[r2SCAN] orthorhombic Sr5Mg2Zn [Pbam, #55] (remark: metallic, and in good metals electrons carry most of the heat): bulk-to-shear modulus ratio = 1.55, longitudinal elastic wave velocity (vl) = 3.36 km s⁻¹, transverse elastic wave velocity vt = 1.98 km s⁻¹, average sound velocity = 2.19 km s⁻¹, Debye temp. = 192 K, minimum lattice thermal conductivity = 0.35 W m⁻¹ K⁻¹
[r2SCAN] monoclinic SrCuAlSe3 [P2_1/m, #11]: ΔE(VB1–VB2) = 0.49 eV
[r2SCAN] hexagonal Nb3PSe3 [P6_3/m, #176]: number of 4d electrons per niobium atom in filled states = 4.3, occupied Nb 4d band centre relative to EF = -3.02 eV, number of 3p electrons per phosphorus atom in filled states = 3.6, occupied P 3p band centre relative to EF = -4.13 eV, number of 4p electrons per selenium atom in filled states = 4.3, occupied Se 4p band centre relative to EF = -3.92 eV
[r2SCAN] tetragonal La5Ru2Pt [I4/mcm, #140]: worst-axis ρ0λ = 29.7 ×10⁻¹⁶ Ω m²